{"formula": "LaAu2In (10-10) surface", "sg": "P63/mmc", "case": "12.5 Å film", "xc": "r2SCAN", "work function [eV]": 3.41}
{"formula": "Sr2RuRhSi2", "sg": "P-4m2", "xc": "r2SCAN", "remark": "doubtful: it relaxed to a cell whose proportions differ from the given one's by over 8%", "second-order elastic constant C33 [GPa]": 22.87, "second-order elastic constant C44 [GPa]": 19.30, "Voigt-Reuss-Hill Poisson ratio ν_VRH": 0.168}
{"formula": "CuGe2P3 (0 1 0) surface", "sg": "Cc", "case": "17.0 Å film", "xc": "r2SCAN", "remark": "doubtful", "work function [eV]": 4.84}
{"formula": "HfZr3Ta2W2Si4", "sg": "Pm", "xc": "r2SCAN", "DOS near EF (about ±0.4 eV) [states/eV per atom]": 0.265, "excess enthalpy over a mechanical mixture of Pmn21 Hf2TaWSi2 and Pmn21 Zr2TaWSi2 [meV/atom]": 0.377}
{"formula": "TaCo2Te3", "sg": "P21/m", "xc": "r2SCAN+rVV10", "magnetic moment [Bohr magnetons per atom]": 0.41}
{"formula": "Ag2Al", "sg": "P4/nmm", "case": "(100) surface, 8.6 Å film", "xc": "r2SCAN+SOC", "DOS near EF (about ±0.2 eV) [states/eV per atom]": 0.332}
{"formula": "TaRh4Al5", "sg": "P4/mmm", "case": "Zn incorporated on the Al sublattice (site 1 of 3), 1 in 20", "xc": "r2SCAN", "DOS near EF (about ±0.4 eV) [states/eV per atom]": 0.272}
{"formula": "RuIr3Co2", "sg": "P-1", "xc": "PBEsol", "remark": "not the ground state", "DOS near EF (about ±0.4 eV) [states/eV per atom]": 1.245, "spin polarisation of the electronic states near the Fermi level [%]": -2.86, "G_Hill [GPa]": 191.4, "E_Hill [GPa]": 474.8, "largest on-site spin moment [μB]": 1.105, "Voigt-Reuss-Hill Poisson ratio ν_VRH": 0.240}
{"formula": "Y2CoSi2 (0 1 0) surface", "sg": "C2/m", "case": "6.1 Å film", "xc": "HSE12", "remark": "doubtful: it includes the strain energy of another functional's geometry", "surface energy per unit area [J m-2]": 1.65}
{"formula": "RaB2PbO6", "sg": "R-3", "case": "neutral H interstitial, 40-atom cell", "xc": "r2SCAN", "remark": "doubtful: two programs disagree under PBEsol", "largest on-site spin moment [μB]": 0.713}
{"formula": "magnesium aluminium oxide spinel", "sg": "Fd-3m", "case": "Sr incorporated on the Mg sublattice, 1 in 8", "xc": "PBEsol", "substitution energy E_sub [eV]": 1.76}
{"formula": "MgZr2Ti", "sg": "P4/mmm", "xc": "SOGGA", "DOS near EF (about ±0.2 eV) [states/eV per atom]": 0.947}